Simulation summary

tetragonal TiRuCuSn (space group I-4m2, tetragonal) by OFR2 → average volume per atom 15.1 Å³ per atom
rhombohedral Mg3Zn2Se2Te3 (space group R3m, rhombohedral) by HSE06 → average volume per atom 29.0 Å³ per atom
tetragonal ordered PtIn0.5Ga0.5 (space group P4/mmm, tetragonal) by HSE06 → average volume per atom 16.2 Å³ per atom
trigonal MgYAu2Hg2 (space group P-3m1, trigonal) by r2SCAN+D3(BJ)-ATM+SOC → average volume per atom 20.8 Å³ per atom
monoclinic Ta2Nb2Pt (space group Cm, monoclinic) by SG4 → average volume per atom 16.9 Å³ per atom
monoclinic ordered La3As1.5P0.5 (space group Cm, monoclinic) by HSE06 → average volume per atom 33.4 Å³ per atom
hexagonal Ni2GeSb (space group P-6m2, hexagonal) by LDA → average volume per atom 14.9 Å³ per atom
monoclinic BaSrHf3S8 (space group Cm, monoclinic) by MACE-MPA-0 (machine-learned potential) → average volume per atom 26.6 Å³ per atom
orthorhombic K3RbCl4F4 (space group Amm2, orthorhombic) by r2SCAN → average volume per atom 22.6 Å³ per atom
orthorhombic AgAu2Cu5 (space group Cmmm, orthorhombic) by MS1 → average volume per atom 13.4 Å³ per atom
triclinic SbAsO2F2 (space group P1, triclinic) by HSE06+D3(BJ) → average volume per atom 16.9 Å³ per atom
tetragonal Pd5Cu (space group P4/mmm, tetragonal) by PBEsol → average volume per atom 14.0 Å³ per atom